Compound	Case	Functional	Remark	Result
Cu2O(100) with 5.6 bridging OH per nm² (a model of copper's native oxide)	Mo(C6H6)2 adsorbed, 1.43 nm² cell, gas at 10 Pa	transition-state theory on optB88-vdW//r²SCAN+rVV10	not checked against measurements; a structure isn't fully relaxed	log10 of the equilibrium fractional coverage by the intact molecule, ignoring reactions (250 °C) -4.4
gaseous SiH2(OMe2)	name: (dimethyl ether)dihydridosilicon	ωB97M-V without VV10//ωB97X-D3(BJ)	not checked against measurements	mean static electronic polarizability 10.5 Å³
H-covered GaP(001)-2×2	reaction AsH3(g) + H* → AsH2* + H2(g) (exchange with a surface group; the molecule's H atom bonds to the surface group's H atom, and the rest of the molecule stays on the surface) at a surface P atom, one H on each dimer, 1.18 nm² cell	ωB97M-V//r²SCAN+rVV10	not checked against measurements	adsorption energy before reaction (negative if bound) -0.33 eV; reaction energy (from the separated reactants to the separated products) 0.56 eV; reaction energy (from the separated reactants to the adsorbed products, before desorption) 0.50 eV; desorption energy of the gaseous product 0.06 eV
(10-14) NiCl2 surface	ligand transfer Cl* + Al(CH3)3 → CH3* + AlCl(CH3)2, which hands CH3 to a top Ni atom (originally bonded to 5 Cl), 1.44 nm² cell	RPBE//r²SCAN+rVV10	r2SCAN+rVV10 missed its lab check on barriers; a lower path may exist; its electronic state is in doubt; no saddle was found; the product has a lower form	activation barrier (from the adsorbed state) 0.01 eV; overall barrier (largest rise from any state to a later one, desorption included) 0.07 eV
Cl substituting for Co at the coincidence interface of Si-terminated CoSi2(111) with Ti(0001)	one solute atom per 0.86 nm², matched at 7:12 surface cells, rotated by 10.9°, Ti strained by -2.2% and -2.2%	RPBE	the same calculation in r2SCAN missed its lab check; an idealized interface, with no sites tried inside the Ti; the partner has distorted; the fracture surfaces are metastable; a lower, rearranged form isn't counted; the interface was relaxed in a higher electronic state; the conductor would break within itself first	Rice-Wang change in the work of separation per solute atom (negative if embrittling) (solute on the Ti fracture surface) -4.64 eV
interstitial O2 molecule in a-InGaO with In:Ga = 1:2	at a site beside a void where it rests at charge 0 as a triplet O2 molecule, with O bonded to no metal, and O bonded to no metal	HSE06 (relaxed in HSE06)	a learned potential made the glass; not checked against measurements, and a related check on crystals missed; one site in one model	transition level below conduction band (0/-1) 0.54 eV
gaseous C2F3Br⁻	doublet, anion of: bromotrifluoroethylene	ωB97X-D3(BJ)	-	highest Hirshfeld spin population on one F atom 0.06; lowest Hirshfeld spin population on one C atom 0.02; highest Hirshfeld spin population on one C atom 0.49; Hirshfeld spin population on the Br atom 0.42
gaseous bis(diethylamino)silane (SiH2(NEt2)2)	C atom (bonded to 3 H and C; one of 4 alike), isolated molecule	r²SCAN on r²SCAN+rVV10 geometries	-	Bader charge of C (ground state) 0.11 e; Bader charge of C (with the core hole, counting its charge) -1.06 e; range of the initial-state C 1s shifts over the like atoms (highest less lowest) 0.06 eV